Simulation summary

According to r²SCAN+rVV10, Co4PdAl5 [No. 123] has a calculated Eg of 0.00 eV. According to MACE-MPA-0 (machine-learned potential), Na substituting for Cu in stannite Cu2ZnSiTe4 [I-42m] (1 in 10) has a substitution energy of -0.66 eV. According to PBEsol+DMFT, the (110) surface of Pt3Ni7 [Pmm2] (4.2 Å film) has a largest lasting magnetic moment of any d shell in the paramagnetic regime of 0.695 μB, a largest instantaneous d-electron local moment of 1.081 μB and a quasi-particle mass in units of the bare band mass of 3.054. According to HISS, the TiIrCoGe(100) surface [No. 119] (slab thickness = 5.8 Å) (remark: doubtful: it includes the strain energy of another functional's geometry) has a surface energy σ of 2.85 J m⁻². At the PBEsol+SOC level, Br incorporated on the Fe sublattice (Br_Fe) (site 1 of 2) in orthorhombic iron disilicide (6.25% Br substitution) (remark: doubtful: the moment doesn't fit the electron count, so bands are partly filled on this k-mesh) shows a total spin magnetic moment of the cell of 0.855 μB, a maximum site-projected spin moment of 0.264 μB and a largest orbital moment magnitude on any atom of 0.005 μB. At the PBEsol level, a neutral vacancy on the F sublattice (V_F) in KCdCO3F [No. 188] (relative to the pure elements, supercell of 42 atoms) shows a formation energy E_f of 4.99 eV. At the HISS+SOC level, a slab cut parallel to the (001) plane of ScNbGe (~7 Å thick, indexed on the ordered crystal's axes) shows a density of states within about 0.2 eV of the Fermi energy of 0.512 states/eV per atom. At the r2SCAN level, Sr2LaCu9 [No. 12] shows a density of states within about 0.4 eV of the Fermi energy of 0.505 states/eV per atom. At the BEEF-vdW level, a sheet of WMo4S10 [Cm] (1 layer) shows a CBM depth below vacuum of 4.52 eV. At the LDA level, the SrAgCu2(11-20) surface [No. 160] (slab thickness = 6.4 Å) shows an E_vac − EF of 3.35 eV. According to HSEsol, the ordered MgS0.2Te0.8(100) surface [No. 119] (slab thickness = 6.7 Å) (remark: doubtful: the cells may differ in a second way, such as a distortion that only some of them made, so their differences needn't come from the stated change) has a calculated Eg (direct) of 2.887 eV. According to LDA, a slab cut parallel to the (100) plane of VGeSb (~7 Å thick, indexed on the ordered crystal's axes) has an E_vac − EF of 4.66 eV. At the r²SCAN+D3(BJ) level, HfSnSe4 [No. 2] shows a bulk modulus B of 32 GPa. According to r2SCAN, Hf substituting for Nb in fergusonite LaNbO4 [C2/c] (1 in 4) has a total spin magnetic moment of the cell of 1 μB and a maximum site-projected spin moment of 0.279 μB. At the PBEsol level, Zn incorporated on the Al sublattice (Zn_Al) in ordered In0.5Al0.5S [No. 46] (substituted fraction x = 1/8) shows a calculated max. energy gap near EF of 0.984 eV and a calculated highest occupied to lowest unoccupied eigenvalue gap of 0.000 eV. According to HSE06, Fe substituting for Ni in LaNiO3 [R-3c] (1 in 8) has a spin polarization P close to the Fermi level of 100 % and a total spin magnetic moment of the cell of 12 μB.